Calculated properties

| crystal | symmetry | method | smallest aluminum–aluminum separation d_min [Å] | shortest V–Al distance [Å] | shortest Ti–Al distance [Å] |
|---|---|---|---|---|---|
| TiVAl6 | P4/mmm | DFT (r2SCAN) | 2.74 | 2.74 | 2.80 |